Calculated properties

Calculations on the (001) surface of W2Mo [Fmmm] (13.5 Å film) with DFT-PBE yield a vacuum work function of 4.77 eV.
Calculations on Ta2NbN3(010) [Imm2, no. 44] (13.5 Å film) with DFT-r2SCAN yield a vacuum work function of 4.54 eV.
With DFT (LDA), we obtain for IrMn(110) [P4/mmm, no. 123] (9.2 Å film) (remark: doubtful) a vacuum work function of 5.27 eV.
With optB86b-vdW, we obtain for rutile-type IrO2(100) (9.0 Å film) a vacuum work function of 6.47 eV.